{"formula": "MgSrBaSe3", "sg": "Pnma, No. 62", "case": "temp. 600 K", "xc": "r²SCAN+rVV10", "50% quantile of the κL-weighted phonon frequency distribution [cm⁻¹]": 40, "90% quantile of the κL-weighted phonon frequency distribution [cm⁻¹]": 102}
{"formula": "AlSiS", "sg": "R-3m, No. 166", "case": "temp. 600 K", "xc": "r²SCAN+rVV10", "50% quantile of the κL-weighted phonon frequency distribution [cm⁻¹]": 100, "90% quantile of the κL-weighted phonon frequency distribution [cm⁻¹]": 190}
{"formula": "CrTeSe4", "sg": "C2/m, No. 12", "case": "temp. 600 K", "xc": "r²SCAN+rVV10", "50% quantile of the κL-weighted phonon frequency distribution [cm⁻¹]": 49, "90% quantile of the κL-weighted phonon frequency distribution [cm⁻¹]": 99}
{"formula": "CaMg2CrN4", "sg": "Pmn21", "case": "at 300 K", "xc": "r²SCAN", "50% quantile of the κL-weighted phonon frequency distribution [cm⁻¹]": 75, "90% quantile of the κL-weighted phonon frequency distribution [cm⁻¹]": 228}
{"formula": "orthorhombic ditungsten carbide", "case": "temp. 300 K", "xc": "r²SCAN", "50% quantile of the κL-weighted phonon frequency distribution [cm⁻¹]": 90, "90% quantile of the κL-weighted phonon frequency distribution [cm⁻¹]": 169}
{"formula": "Fe2(SeO3)3 (ferric selenite)", "sg": "P63/m, No. 176", "case": "temp. 600 K", "xc": "r²SCAN+U", "50% quantile of the κL-weighted phonon frequency distribution [cm⁻¹]": 43, "90% quantile of the κL-weighted phonon frequency distribution [cm⁻¹]": 138}
{"formula": "half-Heusler TiFeTe", "case": "temp. 600 K", "xc": "r²SCAN", "50% quantile of the κL-weighted phonon frequency distribution [cm⁻¹]": 93, "90% quantile of the κL-weighted phonon frequency distribution [cm⁻¹]": 231}
{"formula": "ScAl3N4", "sg": "Cm", "case": "at 600 K", "xc": "r²SCAN", "50% quantile of the κL-weighted phonon frequency distribution [cm⁻¹]": 152, "90% quantile of the κL-weighted phonon frequency distribution [cm⁻¹]": 378}
{"formula": "NaYS2", "sg": "R-3m", "case": "at 600 K", "xc": "r²SCAN", "50% quantile of the κL-weighted phonon frequency distribution [cm⁻¹]": 82, "90% quantile of the κL-weighted phonon frequency distribution [cm⁻¹]": 157}
{"formula": "NbFe3Sr3Si2O14", "sg": "P321, No. 150", "case": "temp. 300 K", "xc": "r²SCAN+U", "50% quantile of the κL-weighted phonon frequency distribution [cm⁻¹]": 68, "90% quantile of the κL-weighted phonon frequency distribution [cm⁻¹]": 307}
{"formula": "CaWO4", "sg": "I41/a", "case": "at 300 K", "xc": "r²SCAN", "50% quantile of the κL-weighted phonon frequency distribution [cm⁻¹]": 57, "90% quantile of the κL-weighted phonon frequency distribution [cm⁻¹]": 297}
{"formula": "Ag3(AsO4)2", "sg": "P21/c", "case": "at 300 K", "xc": "r²SCAN", "50% quantile of the κL-weighted phonon frequency distribution [cm⁻¹]": 39, "90% quantile of the κL-weighted phonon frequency distribution [cm⁻¹]": 148}
{"formula": "OsNaO3", "sg": "Pnma, No. 62", "case": "temp. 300 K", "xc": "r²SCAN", "50% quantile of the κL-weighted phonon frequency distribution [cm⁻¹]": 84, "90% quantile of the κL-weighted phonon frequency distribution [cm⁻¹]": 218}
{"formula": "MnTlF4", "sg": "C2/c, No. 15", "case": "temp. 300 K", "xc": "r²SCAN+U", "50% quantile of the κL-weighted phonon frequency distribution [cm⁻¹]": 59, "90% quantile of the κL-weighted phonon frequency distribution [cm⁻¹]": 523}
{"formula": "CaPdB2O6", "sg": "R-3, No. 148", "case": "temp. 600 K", "xc": "r²SCAN", "50% quantile of the κL-weighted phonon frequency distribution [cm⁻¹]": 94, "90% quantile of the κL-weighted phonon frequency distribution [cm⁻¹]": 209}
{"formula": "HfOS (hafnium oxysulfide)", "sg": "P213, No. 198", "case": "temp. 600 K", "xc": "r²SCAN", "50% quantile of the κL-weighted phonon frequency distribution [cm⁻¹]": 61, "90% quantile of the κL-weighted phonon frequency distribution [cm⁻¹]": 156}
{"formula": "BiSc(BO3)2", "sg": "R-3", "case": "at 300 K", "xc": "r²SCAN", "50% quantile of the κL-weighted phonon frequency distribution [cm⁻¹]": 62, "90% quantile of the κL-weighted phonon frequency distribution [cm⁻¹]": 254}
{"formula": "MnSO4 (manganese(II) sulfate)", "sg": "Pmn21, No. 31", "case": "temp. 600 K", "xc": "r²SCAN+U", "50% quantile of the κL-weighted phonon frequency distribution [cm⁻¹]": 65, "90% quantile of the κL-weighted phonon frequency distribution [cm⁻¹]": 197}
{"formula": "NpNiBaO6", "sg": "C2, No. 5", "case": "temp. 600 K", "xc": "r²SCAN+U", "50% quantile of the κL-weighted phonon frequency distribution [cm⁻¹]": 49, "90% quantile of the κL-weighted phonon frequency distribution [cm⁻¹]": 257}
{"formula": "SnCr4AgSe8", "sg": "F-43m, No. 216", "case": "temp. 600 K", "xc": "r²SCAN", "50% quantile of the κL-weighted phonon frequency distribution [cm⁻¹]": 36, "90% quantile of the κL-weighted phonon frequency distribution [cm⁻¹]": 103}
{"formula": "ScAg2YO4", "sg": "P-3m1, No. 164", "case": "temp. 600 K", "xc": "r²SCAN", "50% quantile of the κL-weighted phonon frequency distribution [cm⁻¹]": 80, "90% quantile of the κL-weighted phonon frequency distribution [cm⁻¹]": 252}
{"formula": "CrCu2S4", "sg": "P-42m, No. 111", "case": "temp. 300 K", "xc": "r²SCAN+rVV10", "50% quantile of the κL-weighted phonon frequency distribution [cm⁻¹]": 49, "90% quantile of the κL-weighted phonon frequency distribution [cm⁻¹]": 138}
{"formula": "rhombohedral molybdenum diboride", "case": "temp. 300 K", "xc": "r²SCAN", "50% quantile of the κL-weighted phonon frequency distribution [cm⁻¹]": 126, "90% quantile of the κL-weighted phonon frequency distribution [cm⁻¹]": 196}
{"formula": "SrTiSi2O7", "sg": "Cmcm", "case": "at 600 K", "xc": "r²SCAN", "50% quantile of the κL-weighted phonon frequency distribution [cm⁻¹]": 111, "90% quantile of the κL-weighted phonon frequency distribution [cm⁻¹]": 498}